Calculated properties

1. VNbWRu₃ (P4mm, #99), (001) biaxial strain, ε = +1.6%: PET-MAD-S 1.6 (machine-learned potential) mean atomic volume 15.0 Å³/atom